{"compound": "melt-quenched amorphous InGaZnO4 (quench rate 270 K/ps)", "system": "O atom (bonded to 1 In and 3 Ga; 2.94 Å from the defect) at interstitial H (charge -1; as H on metal; nearest metals Ga at 1.7 Å, In at 2.3 Å, Ga at 2.5 Å, Ga at 2.6 Å and Zn at 3.1 Å)", "method": "DFT (r2SCAN)", "remark": "not checked against measurements; a learned potential made the glass; usually not the lowest form at this charge; without the cell's charged background, about 0.2 eV higher per unit of positive charge; with the core hole its sign may differ", "initial-state oxygen 1s core-electron binding energy minus its mean value in the film without defects [eV]": 0.28, "initial-state O 1s core-level shift (CLS) from the same atom's binding energy in the pristine structure [eV]": -0.03}